Computed values

InTe2 (space group C2/m) | r2SCAN meta-GGA (remark: doubtful: it relaxed to a cell whose proportions differ from the given one's by over 8%) | volume per atom: 33.7 Å3/atom
CHf2Mg (space group R3m), in the unit cell of MgTi2C | r2SCAN meta-GGA | N(E) within ~0.2 eV of EF: 0.663 states/eV per atom | ⟨vF⟩: 3.140 10⁵ m/s | C11: 275.1 GPa | C12: 154.1 GPa | C13: 107.2 GPa | C33: 285.9 GPa